Relaxed structures from a DFT study of these cases:
- Si on Ga's site with added H near the interface of Al2O3 on GaN(0001)
- Si on Ga's site near the interface of Al2O3 on GaN(0001)

They can include metastable forms and reference structures, such as a clean host or a free molecule. Learned potentials proposed many of the starting structures, and made any amorphous part.

A periodic cell (Al52Ga74H4N75O79Si, charge -1), relaxed in HSE06:
285
Lattice="11.4785 0 0 -0.4415 11.47 0 -0.3313 -0.3754 23.6772" pbc="T T T"
N 7.863 5.501 0.033
N 0.795 10.091 0.031
N 8.742 2.46 0.11
N 2.526 4.008 0.077
N 10.957 4.79 0.128
N 6.54 0.176 0.234
N 0.338 1.693 0.19
N 4.749 6.27 0.166
N 6.963 8.559 0.15
N 3.907 9.368 0.185
N 1.686 7.065 0.252
N 10.046 7.837 0.284
N 9.158 10.893 0.278
Ga 5.16 1.489 0.675
Ga 2.16 2.196 0.707
Ga 7.355 3.742 0.675
Ga 2.547 10.632 0.741
Ga 10.476 3.011 0.776
Ga 4.312 4.472 0.751
Ga 1.227 5.247 0.808
Ga 9.576 6.009 0.805
Ga 6.557 6.754 0.773
Ga 3.481 7.578 0.824
Ga 0.343 8.36 0.831
Ga 5.669 9.833 0.832
Ga 10.968 11.343 0.797
Ga 8.301 0.734 0.854
Ga 8.686 9.088 0.887
N 5.182 1.448 2.665
N 2.111 2.205 2.678
N 10.5 2.976 2.725
N 7.393 3.735 2.673
N 4.306 4.495 2.711
N 1.226 5.271 2.748
N 6.529 6.792 2.731
N 2.54 10.628 2.705
N 10.95 11.38 2.738
N 8.288 0.695 2.781
N 9.61 6.022 2.755
N 3.435 7.57 2.761
N 0.35 8.335 2.766
N 8.722 9.096 2.812
N 5.645 9.86 2.768
Ga 5.638 3.221 3.338
Ga 6.506 0.191 3.373
Ga 3.431 0.939 3.35
Ga 0.351 1.7 3.366
Ga 8.723 2.49 3.375
Ga 2.548 3.982 3.364
Ga 10.939 4.753 3.391
Ga 7.838 5.503 3.366
Ga 4.761 6.276 3.361
Ga 1.669 7.051 3.4
Ga 10.058 7.808 3.398
Ga 6.953 8.572 3.41
Ga 3.865 9.364 3.381
Ga 0.794 10.118 3.387
Ga 9.179 10.889 3.406
N 6.518 0.183 5.326
N 3.418 0.929 5.324
N 0.344 1.684 5.336
N 8.734 2.472 5.333
N 5.639 3.224 5.302
N 2.536 3.989 5.325
N 10.938 4.747 5.346
N 7.846 5.52 5.322
N 4.755 6.292 5.317
N 3.854 9.364 5.344
N 0.78 10.109 5.333
N 1.653 7.055 5.359
N 10.066 7.814 5.361
N 6.958 8.591 5.355
N 9.189 10.883 5.365
Ga 4.311 4.501 5.934
Ga -0.081 -0.094 5.992
Ga 8.287 0.686 5.972
Ga 5.185 1.447 5.956
Ga 2.101 2.209 5.977
Ga 10.502 2.961 5.984
Ga 7.401 3.74 5.962
Ga 1.217 5.265 5.991
Ga 9.61 6.023 5.974
Ga 6.525 6.796 5.959
Ga 3.43 7.565 5.957
Ga 0.344 8.342 5.986
Ga 8.735 9.092 5.98
Ga 5.628 9.876 5.968
Ga 2.523 10.626 5.975
N 8.304 0.662 7.932
N 5.154 1.434 7.911
N 2.088 2.208 7.943
N 7.407 3.741 7.919
N 4.306 4.512 7.883
N 9.62 6.039 7.931
N 6.532 6.819 7.908
N 3.417 7.576 7.91
N 8.747 9.093 7.934
N 5.595 9.894 7.921
N 10.519 2.931 7.951
N 1.201 5.294 7.968
N 0.373 8.469 7.999
N 2.379 10.586 7.986
N -0.419 11.269 8.011
Ga 5.622 3.231 8.52
Ga 2.559 3.998 8.549
Ga 4.762 6.299 8.5
Ga 6.952 8.622 8.527
Ga 6.507 0.205 8.577
Ga 3.398 0.941 8.595
Ga 0.358 1.666 8.644
Ga 8.732 2.453 8.555
Ga 10.903 4.744 8.593
Ga 7.841 5.536 8.568
Ga 1.678 7.077 8.594
Ga 10.05 7.809 8.601
Ga 3.839 9.353 8.555
Si 0.781 10.09 8.605
Ga 9.19 10.863 8.593
N 4.771 6.327 10.426
N 0.792 10.036 10.403
N 6.472 0.261 10.53
N 3.392 0.931 10.544
N 8.733 2.458 10.494
N 5.62 3.256 10.454
N 2.595 3.983 10.512
N 7.805 5.54 10.536
N 6.971 8.679 10.461
N 3.841 9.378 10.488
N 9.206 10.885 10.533
N 0.334 1.631 10.632
N 10.866 4.746 10.572
N 1.689 7.038 10.575
N 10.058 7.763 10.55
Ga 1.214 5.216 11.014
Ga 7.384 3.724 11.059
Ga 4.368 4.565 11.087
Ga 6.5 6.879 11.077
Ga 3.482 7.59 11.103
Ga 8.754 9.112 11.103
Ga 5.616 9.935 11.083
Ga 8.271 0.679 11.184
Ga 5.127 1.534 11.195
Ga 2.11 2.222 11.19
Ga 10.467 2.933 11.157
Ga 0.324 8.232 11.242
Ga 2.532 10.62 11.178
Ga 9.525 6.021 11.289
Ga -0.521 11.274 11.264
H 8.317 0.622 12.723
O 1.107 5.013 12.85
O 6.561 7.405 12.842
O 7.304 3.356 12.886
O 4.774 4.796 12.937
O 3.87 7.523 12.905
O 9.06 8.954 12.931
O 5.297 10.018 12.896
O 4.719 1.976 12.981
O 1.838 2.437 13.027
O -0.22 10.643 13.03
O 10.401 2.998 13.102
O 2.53 10.815 13.061
O 9.01 6.14 13.156
O 0.219 7.838 13.16
Al 8.117 7.672 13.667
Al 5.603 3.326 13.764
Al 0.536 3.56 13.792
Al 5.276 8.408 13.817
Al 8.727 2.912 13.892
Al 4.03 6.087 13.928
Al 0.838 6.365 13.941
Al 4.12 10.92 13.969
Al 10.563 9.171 14.062
Al 1.119 11.105 14.27
Al 2.915 2.367 14.456
O 8.666 1.341 14.757
O -0.285 5.238 14.845
O 2.427 6.2 14.77
Al 9.339 5.75 14.924
O 6.962 8.633 14.859
O 5.56 0.474 15.009
O 4.136 3.592 15.011
O 4.231 9.438 14.99
O 0.429 0.763 15.135
O 5.076 6.884 15.073
O 9.65 7.635 15.114
O 3.099 0.703 15.171
O 6.661 2.981 15.238
O 8.967 4.035 15.185
O 0.703 9.61 15.223
O 9.451 10.252 15.195
O 1.405 3.106 15.338
Al 10.157 0.504 15.355
Al 7.041 1.178 15.592
O 7.52 5.954 15.675
Al 7.977 9.643 15.93
Al 6.499 7.337 16.13
Al 7.464 4.229 16.299
Al 4.529 0.837 16.502
Al 2.419 6.487 16.517
Al 0.657 1.967 16.608
Al -0.166 5.077 16.643
O 7.281 11.098 16.551
Al 4.348 3.953 16.736
Al 4.066 9.159 16.677
O 10.361 1.442 16.82
O 2.584 8.214 16.848
O 0.747 6.5 16.921
Al 0.971 9.09 16.883
O 9.723 5.834 16.959
Al 9.616 7.617 17.032
O 7.971 8.288 17.082
O 6.169 1.431 17.208
O 3.832 2.352 17.289
O 5.925 4.512 17.383
O 3.234 5.211 17.416
O 5.33 8.063 17.359
O 10.764 8.91 17.438
O 0.001 3.552 17.489
O 3.989 10.757 17.467
O 8.524 3.818 17.771
Al 9.598 2.465 18.005
Al 7.174 0.362 18.073
O 1.518 1.379 18.094
O 1.552 9.853 18.464
O 8.524 1.191 18.733
Al 9.065 5.358 18.696
Al 3.316 2.323 18.979
O 9.699 7.224 18.997
Al 5.071 7.686 19.074
Al 10.277 9.314 19.122
Al 1.538 -0.021 19.196
Al 5.895 4.644 19.211
O 5.921 10.803 19.25
O 2.14 3.675 19.339
O -0.626 11.027 19.312
Al 0.319 3.48 19.377
O 10.722 4.97 19.417
Al 2.935 5.319 19.377
O 4.651 6.018 19.416
O 3.746 8.823 19.417
O 8.686 10.128 19.358
Al 4.101 10.66 19.363
O 10.583 2.203 19.491
O 1.683 6.646 19.464
O 3.397 0.604 19.595
Al 1.944 8.452 19.647
Al 9.871 0.514 19.679
O 4.807 3.28 19.674
O 7.543 5.207 19.703
Al -0.192 6.669 19.807
O 6.497 8.106 19.942
Al 7.12 9.692 19.871
O 0.117 8.501 20.073
O 1.587 -0.282 21.126
O 6.739 2.11 21.337
O 0.541 3.645 21.3
O 3.055 5.131 21.296
O 3.98 10.625 21.318
O 9.318 0.636 21.404
O 3.4 2.286 21.539
O 5.809 4.783 21.519
O 10.774 6.316 21.543
O 2.042 8.658 21.463
Al 5.242 2.949 21.565
O 8.971 3.863 21.58
O 7.247 9.761 21.636
Al 3.164 0.458 21.677
Al 7.608 5.135 21.657
O 8.02 6.926 21.721
O 4.828 7.647 21.736
O 10.03 9.266 21.729
Al 0.481 9.598 21.766
Al 8.347 2.142 21.905
Al 2.237 3.646 21.869
Al 10.612 4.523 21.93
Al 6.632 8.074 21.896
Al 4.48 5.899 21.986
Al 3.664 9.009 22.011
Al 9.628 7.529 22.138
Al 8.77 10.483 22.139
H -0.016 1.3 22.848
H 6.245 -0.232 22.892
H 1.353 6.715 22.911
N 3.094 0.515 23.645
N 5.259 2.871 23.641

A periodic cell (Al52Ga74H4N75O79Si, net moment 1 μB), relaxed in HSE06:
285
Lattice="11.4785 0 0 -0.4415 11.47 0 -0.3313 -0.3754 23.6772" pbc="T T T"
N 7.862 5.5 0.04
N 0.794 10.09 0.036
N 8.742 2.459 0.115
N 2.525 4.007 0.079
N 10.956 4.788 0.129
N 6.539 0.175 0.238
N 0.337 1.692 0.196
N 4.747 6.269 0.17
N 6.962 8.558 0.154
N 3.905 9.367 0.186
N 1.684 7.065 0.256
N 10.044 7.835 0.289
N 9.156 10.892 0.28
Ga 5.159 1.487 0.675
Ga 2.159 2.196 0.705
Ga 7.354 3.741 0.674
Ga 2.546 10.631 0.739
Ga 10.476 3.011 0.775
Ga 4.311 4.471 0.75
Ga 1.226 5.246 0.805
Ga 9.576 6.007 0.804
Ga 6.556 6.753 0.771
Ga 3.481 7.577 0.822
Ga 0.341 8.359 0.83
Ga 5.667 9.831 0.829
Ga 10.966 11.341 0.795
Ga 8.301 0.733 0.853
Ga 8.685 9.087 0.885
N 5.183 1.446 2.669
N 2.112 2.204 2.68
N 10.502 2.975 2.727
N 7.395 3.733 2.676
N 4.306 4.494 2.713
N 1.227 5.269 2.749
N 6.53 6.791 2.732
N 2.541 10.627 2.707
N 10.952 11.379 2.739
N 8.289 0.694 2.782
N 9.612 6.021 2.757
N 3.435 7.569 2.762
N 0.351 8.334 2.768
N 8.723 9.095 2.813
N 5.645 9.858 2.768
Ga 3.432 0.938 3.347
Ga 5.639 3.219 3.333
Ga 6.508 0.189 3.369
Ga 0.353 1.699 3.363
Ga 8.725 2.489 3.371
Ga 2.549 3.981 3.361
Ga 10.941 4.752 3.388
Ga 7.839 5.502 3.361
Ga 4.762 6.276 3.357
Ga 1.67 7.05 3.397
Ga 10.059 7.807 3.394
Ga 6.954 8.571 3.405
Ga 3.866 9.363 3.376
Ga 0.795 10.116 3.383
Ga 9.181 10.888 3.402
N 6.52 0.183 5.322
N 3.419 0.928 5.322
N 0.346 1.683 5.334
N 8.738 2.471 5.33
N 5.641 3.223 5.299
N 2.537 3.988 5.324
N 10.941 4.746 5.346
N 7.849 5.519 5.318
N 4.756 6.292 5.314
N 3.855 9.364 5.341
N 0.782 10.108 5.33
N 1.655 7.054 5.357
N 10.069 7.813 5.358
N 6.961 8.591 5.351
N 9.193 10.882 5.363
Ga 5.187 1.447 5.95
Ga 4.314 4.5 5.927
Ga -0.077 -0.096 5.987
Ga 8.29 0.684 5.964
Ga 2.103 2.208 5.973
Ga 10.505 2.96 5.98
Ga 7.405 3.739 5.955
Ga 1.22 5.265 5.988
Ga 9.612 6.022 5.968
Ga 6.528 6.795 5.952
Ga 3.432 7.565 5.952
Ga 0.346 8.342 5.98
Ga 8.737 9.091 5.973
Ga 5.63 9.874 5.96
Ga 2.525 10.625 5.97
N 8.311 0.66 7.922
N 5.158 1.432 7.902
N 2.092 2.208 7.937
N 10.526 2.929 7.946
N 7.413 3.739 7.909
N 4.31 4.511 7.874
N 9.624 6.038 7.923
N 6.537 6.817 7.899
N 3.422 7.575 7.903
N 8.752 9.091 7.926
N 5.599 9.891 7.911
N 1.206 5.292 7.964
N 0.379 8.467 7.993
N 2.384 10.585 7.98
N -0.413 11.269 8.005
Ga 8.737 2.452 8.547
Ga 5.627 3.231 8.508
Ga 2.565 3.996 8.544
Ga 4.768 6.297 8.493
Ga 6.957 8.62 8.518
Ga 3.844 9.352 8.548
Ga 6.513 0.202 8.564
Ga 3.402 0.941 8.59
Ga 0.364 1.665 8.642
Ga 10.906 4.743 8.586
Ga 7.845 5.534 8.56
Ga 1.683 7.077 8.587
Ga 10.054 7.808 8.594
Si 0.787 10.089 8.6
Ga 9.195 10.861 8.586
N 5.626 3.258 10.436
N 4.777 6.325 10.416
N 6.978 8.677 10.45
N 0.798 10.036 10.396
N 6.483 0.256 10.51
N 3.396 0.933 10.535
N 8.739 2.458 10.483
N 2.598 3.984 10.504
N 7.811 5.54 10.524
N 10.064 7.763 10.54
N 3.845 9.379 10.478
N 9.214 10.885 10.522
N 0.343 1.634 10.626
N 10.872 4.747 10.56
N 1.694 7.04 10.562
Ga 1.219 5.219 11.008
Ga 7.389 3.724 11.051
Ga 4.374 4.562 11.079
Ga 6.506 6.877 11.072
Ga 3.49 7.59 11.093
Ga 8.759 9.112 11.097
Ga 5.624 9.933 11.073
Ga 8.277 0.678 11.174
Ga 5.144 1.529 11.175
Ga 2.12 2.224 11.198
Ga 10.471 2.934 11.151
Ga 0.329 8.233 11.234
Ga 2.54 10.623 11.173
Ga 9.53 6.022 11.281
Ga -0.515 11.275 11.259
H 8.325 0.615 12.712
O 1.102 5.025 12.838
O 6.572 7.404 12.833
O 7.309 3.362 12.873
O 4.768 4.784 12.927
O 3.878 7.52 12.891
O 9.068 8.954 12.919
O 5.305 10.017 12.882
O 4.765 1.947 12.951
O 1.84 2.453 13.031
O -0.213 10.651 13.02
O 10.398 3.005 13.087
O 9.023 6.14 13.141
O 0.227 7.844 13.144
O 2.535 10.82 13.053
Al 8.127 7.673 13.664
Al 5.601 3.309 13.752
Al 0.521 3.58 13.791
Al 5.284 8.408 13.81
Al 8.722 2.912 13.887
Al 4.036 6.085 13.917
Al 0.842 6.373 13.936
Al 4.13 10.923 13.952
Al 10.567 9.179 14.058
Al 1.123 11.111 14.274
Al 2.87 2.377 14.494
O 8.661 1.338 14.744
O -0.282 5.234 14.832
O 2.433 6.199 14.757
O 6.966 8.634 14.849
Al 9.34 5.747 14.918
O 5.551 0.475 15.007
O 4.129 3.576 15.001
O 4.237 9.44 14.976
O 0.422 0.767 15.135
O 5.081 6.884 15.06
O 9.651 7.633 15.101
O 3.079 0.708 15.171
O 6.663 2.981 15.224
O 8.97 4.033 15.177
O 0.701 9.61 15.215
O 9.45 10.253 15.186
O 1.38 3.117 15.344
Al 10.15 0.506 15.354
Al 7.036 1.177 15.587
O 7.523 5.954 15.661
Al 7.976 9.645 15.925
Al 6.502 7.337 16.122
Al 7.464 4.229 16.289
Al 4.523 0.837 16.499
Al 2.425 6.491 16.506
O 7.28 11.1 16.546
Al 0.641 1.97 16.617
Al -0.16 5.078 16.636
Al 4.346 3.951 16.727
Al 4.069 9.162 16.664
O 10.348 1.451 16.817
O 2.588 8.217 16.836
O 0.748 6.511 16.892
Al 0.97 9.084 16.877
O 9.728 5.832 16.951
Al 9.616 7.615 17.026
O 7.972 8.286 17.072
O 6.165 1.432 17.202
O 3.824 2.353 17.282
O 5.923 4.514 17.37
O 3.23 5.209 17.407
O 5.329 8.063 17.351
O 10.761 8.91 17.431
O 0.003 3.559 17.494
O 3.985 10.756 17.462
O 8.517 3.822 17.766
Al 9.581 2.463 18.01
Al 7.166 0.361 18.069
O 1.513 1.382 18.097
O 1.547 9.848 18.461
O 8.515 1.188 18.738
Al 9.062 5.359 18.694
Al 3.308 2.321 18.973
O 9.695 7.219 18.991
Al 5.069 7.686 19.066
Al 10.276 9.317 19.115
Al 1.536 -0.024 19.194
Al 5.891 4.642 19.199
O 5.916 10.8 19.247
O 2.137 3.675 19.343
O -0.629 11.029 19.31
Al 0.314 3.479 19.378
O 10.715 4.967 19.427
Al 2.931 5.32 19.374
O 4.648 6.017 19.411
O 3.742 8.82 19.419
O 8.685 10.125 19.364
Al 4.097 10.658 19.36
O 10.574 2.204 19.491
O 1.675 6.645 19.456
O 3.392 0.603 19.595
Al 1.939 8.45 19.646
Al 9.867 0.512 19.681
O 4.806 3.279 19.67
O 7.537 5.204 19.702
Al -0.199 6.669 19.81
O 6.491 8.105 19.942
Al 7.116 9.692 19.872
O 0.11 8.502 20.074
O 1.583 -0.283 21.13
O 6.735 2.107 21.346
O 0.538 3.64 21.305
O 3.05 5.134 21.298
O 3.976 10.624 21.32
O 9.318 0.636 21.409
O 3.402 2.286 21.545
O 5.805 4.78 21.528
O 10.772 6.317 21.548
O 2.036 8.653 21.465
Al 5.239 2.949 21.56
O 8.966 3.861 21.585
O 7.244 9.759 21.639
Al 3.162 0.457 21.674
Al 7.603 5.133 21.652
O 8.017 6.924 21.725
O 4.826 7.645 21.743
O 10.029 9.264 21.74
Al 0.477 9.596 21.765
Al 8.345 2.141 21.906
Al 2.236 3.646 21.866
Al 10.608 4.523 21.926
Al 6.629 8.072 21.893
Al 4.477 5.899 21.986
Al 3.66 9.007 22.007
Al 9.625 7.528 22.14
Al 8.767 10.481 22.138
H 6.244 -0.233 22.897
H -0.016 1.299 22.854
H 1.352 6.715 22.915
N 3.093 0.515 23.65
N 5.258 2.869 23.65

A periodic cell (Al52Ga74H5N75O79Si), relaxed in r2SCAN:
286
Lattice="11.4785 0 0 -0.4415 11.47 0 -0.3313 -0.3754 23.6772" pbc="T T T"
N 7.863 5.501 0.042
N 0.793 10.091 0.033
N 8.74 2.462 0.11
N 2.524 4.01 0.085
N 10.954 4.791 0.13
N 6.538 0.176 0.228
N 0.335 1.694 0.188
N 4.748 6.267 0.171
N 1.684 7.064 0.249
N 6.963 8.556 0.15
N 3.906 9.366 0.188
N 10.044 7.834 0.288
N 9.152 10.891 0.281
Ga 5.158 1.488 0.673
Ga 2.158 2.198 0.704
Ga 7.354 3.742 0.678
Ga 2.546 10.631 0.738
Ga 8.298 0.737 0.848
Ga 10.473 3.013 0.772
Ga 4.313 4.47 0.754
Ga 1.224 5.249 0.809
Ga 9.575 6.009 0.811
Ga 6.556 6.752 0.774
Ga 3.48 7.575 0.82
Ga 0.341 8.358 0.828
Ga 5.67 9.832 0.824
Ga 10.964 11.342 0.79
Ga 8.685 9.084 0.885
N 5.183 1.447 2.663
N 2.11 2.208 2.675
N 10.501 2.978 2.723
N 7.396 3.734 2.679
N 4.307 4.492 2.715
N 6.53 6.789 2.734
N 2.543 10.627 2.701
N 10.948 11.381 2.731
N 8.284 0.699 2.774
N 1.225 5.274 2.752
N 9.614 6.023 2.763
N 3.432 7.564 2.758
N 0.353 8.333 2.761
N 8.725 9.089 2.809
N 5.651 9.859 2.759
Ga 3.431 0.94 3.342
Ga 5.64 3.218 3.338
Ga 6.505 0.19 3.368
Ga 0.35 1.701 3.358
Ga 8.726 2.489 3.375
Ga 2.546 3.985 3.362
Ga 10.941 4.753 3.396
Ga 7.841 5.503 3.368
Ga 4.761 6.275 3.359
Ga 1.666 7.056 3.408
Ga 10.066 7.81 3.405
Ga 6.955 8.57 3.405
Ga 3.871 9.359 3.364
Ga 0.794 10.116 3.378
Ga 9.172 10.887 3.388
N 6.512 0.184 5.317
N 3.419 0.932 5.304
N 0.341 1.686 5.317
N 8.741 2.472 5.331
N 5.642 3.222 5.3
N 2.534 3.996 5.317
N 7.854 5.52 5.322
N 4.757 6.288 5.312
N 6.962 8.585 5.347
N 3.869 9.352 5.313
N 0.783 10.116 5.31
N 9.168 10.879 5.332
N 10.942 4.748 5.35
N 1.649 7.067 5.365
N 10.081 7.821 5.365
Ga 4.313 4.498 5.929
Ga 2.537 10.615 5.945
Ga 8.282 0.684 5.961
Ga 5.177 1.445 5.96
Ga 2.1 2.209 5.965
Ga 10.511 2.958 5.995
Ga 7.407 3.738 5.961
Ga 1.22 5.275 5.996
Ga 9.619 6.031 5.977
Ga 6.528 6.793 5.954
Ga 3.433 7.565 5.953
Ga 0.354 8.374 6.032
Ga 8.737 9.09 5.973
Ga 5.632 9.871 5.957
Ga 10.936 11.37 5.957
N 8.29 0.665 7.915
N 5.146 1.431 7.905
N 2.097 2.233 7.907
N 7.417 3.738 7.912
N 4.315 4.506 7.871
N 9.634 6.049 7.928
N 6.538 6.807 7.897
N 3.429 7.559 7.899
N 8.742 9.076 7.921
N 5.616 9.882 7.905
N 2.468 10.546 7.896
N -0.522 11.265 7.906
N 10.538 2.925 7.955
N 1.206 5.312 7.967
N 0.398 8.541 8.025
Ga 8.748 2.447 8.548
Ga 5.626 3.218 8.511
Ga 2.562 4 8.533
Ga 4.767 6.288 8.492
Ga 6.961 8.609 8.518
Ga 3.857 9.34 8.53
Ga 6.499 0.204 8.562
Ga 3.359 0.908 8.601
Ga 0.392 1.597 8.65
Ga 10.909 4.739 8.585
Ga 7.855 5.536 8.559
Ga 1.667 7.122 8.588
Ga 10.093 7.837 8.593
Ga 9.172 10.854 8.564
Si 0.833 10.304 8.676
H 1.608 0.25 9.289
N 5.628 3.252 10.44
N 4.773 6.318 10.414
N 6.976 8.667 10.45
N 6.492 0.251 10.511
N 8.733 2.452 10.486
N 2.595 3.968 10.495
N 7.808 5.534 10.521
N 10.056 7.749 10.54
N 3.842 9.373 10.47
N 0.784 9.963 10.493
N 9.218 10.878 10.51
N 3.433 0.928 10.565
N 10.869 4.745 10.56
N 1.696 7.02 10.564
N 0.316 1.645 10.658
Ga 7.388 3.72 11.05
Ga 1.222 5.206 11.001
Ga 4.369 4.554 11.069
Ga 6.502 6.868 11.071
Ga 3.484 7.586 11.089
Ga 8.763 9.108 11.09
Ga 5.621 9.927 11.065
Ga 8.286 0.664 11.177
Ga 5.156 1.524 11.192
Ga 2.118 2.201 11.192
Ga 10.463 2.935 11.156
Ga 0.326 8.209 11.246
Ga 2.529 10.613 11.189
Ga 9.527 6.018 11.273
Ga -0.51 11.266 11.28
H 8.336 0.595 12.71
O 1.111 5.02 12.836
O 6.567 7.391 12.834
O 7.317 3.37 12.877
O 4.773 4.787 12.912
O 3.87 7.514 12.891
O 9.063 8.958 12.918
O 5.31 10.011 12.877
O 4.771 1.951 12.973
O 1.845 2.446 13.03
O 10.397 3.012 13.095
O 9.024 6.133 13.134
O -0.238 10.674 13.058
O 2.537 10.818 13.069
O 0.217 7.839 13.156
Al 8.125 7.671 13.659
Al 5.611 3.325 13.751
Al 0.528 3.575 13.787
Al 5.279 8.4 13.806
Al 8.731 2.912 13.89
Al 4.027 6.072 13.917
Al 0.842 6.37 13.933
Al 4.139 10.919 13.949
Al 10.562 9.184 14.062
Al 1.125 11.12 14.283
Al 2.885 2.387 14.485
O 8.66 1.338 14.75
O -0.284 5.237 14.833
O 2.427 6.199 14.763
Al 9.343 5.743 14.911
O 6.959 8.631 14.851
O 5.556 0.466 15.013
O 4.129 3.61 14.993
O 4.234 9.433 14.974
O 5.075 6.869 15.063
O 9.65 7.63 15.1
O 3.08 0.722 15.182
O 0.426 0.774 15.152
O 6.657 2.984 15.231
O 8.976 4.027 15.189
O 0.708 9.614 15.222
O 9.443 10.248 15.202
O 1.389 3.127 15.345
Al 10.151 0.503 15.36
Al 7.036 1.18 15.592
O 7.525 5.951 15.65
Al 7.962 9.647 15.935
Al 6.497 7.327 16.123
Al 7.463 4.23 16.291
Al 4.518 0.842 16.498
Al 2.422 6.497 16.509
Al 0.643 1.977 16.618
Al -0.16 5.079 16.636
O 7.269 11.102 16.562
Al 4.343 3.967 16.722
Al 4.068 9.166 16.663
O 10.343 1.447 16.829
O 2.589 8.221 16.848
O 0.745 6.513 16.907
Al 0.974 9.095 16.884
O 9.726 5.835 16.961
Al 9.617 7.62 17.02
O 7.968 8.281 17.079
O 6.157 1.446 17.21
O 3.82 2.367 17.27
O 5.921 4.53 17.368
O 3.227 5.217 17.414
O 5.328 8.064 17.35
O 10.763 8.912 17.433
O 0.001 3.561 17.497
O 3.982 10.761 17.464
O 8.509 3.824 17.773
Al 9.573 2.465 18.017
Al 7.156 0.373 18.081
O 1.521 1.39 18.102
O 1.555 9.857 18.469
Al 9.058 5.367 18.696
O 8.505 1.197 18.754
Al 3.295 2.321 18.957
O 9.694 7.232 19.004
Al 5.07 7.683 19.064
Al 10.267 9.31 19.117
Al 1.533 -0.019 19.2
Al 5.89 4.642 19.196
O 2.133 3.679 19.344
O 5.91 10.805 19.255
O -0.63 11.027 19.307
Al 0.311 3.482 19.382
O 10.71 4.97 19.437
Al 2.928 5.323 19.374
O 4.647 6.016 19.42
O 3.747 8.82 19.426
O 8.679 10.13 19.358
Al 4.095 10.661 19.363
O 10.574 2.204 19.497
O 1.675 6.647 19.462
O 3.395 0.61 19.602
Al 1.943 8.452 19.648
Al 9.866 0.511 19.681
O 4.803 3.276 19.666
O 7.533 5.211 19.705
Al -0.196 6.673 19.814
O 6.497 8.098 19.937
Al 7.112 9.691 19.866
O 0.114 8.509 20.078
O 1.579 -0.276 21.135
O 6.73 2.092 21.341
O 0.536 3.635 21.311
O 3.044 5.138 21.303
O 3.978 10.627 21.327
O 9.322 0.636 21.413
O 5.803 4.775 21.533
O 2.038 8.655 21.47
O 3.402 2.292 21.556
Al 5.236 2.944 21.553
O 8.964 3.862 21.581
O 10.781 6.321 21.556
O 7.237 9.762 21.637
Al 3.163 0.463 21.676
Al 7.601 5.134 21.65
O 8.019 6.923 21.726
O 4.828 7.644 21.744
O 10.023 9.266 21.738
Al 0.474 9.596 21.762
Al 8.345 2.138 21.899
Al 2.233 3.648 21.873
Al 10.607 4.524 21.926
Al 6.629 8.071 21.889
Al 4.476 5.899 21.986
Al 3.664 9.007 22.01
Al 9.626 7.528 22.14
Al 8.761 10.481 22.14
H -0.016 1.302 22.844
H 6.24 -0.227 22.884
H 1.351 6.712 22.906
N 3.091 0.516 23.65
N 5.26 2.869 23.65
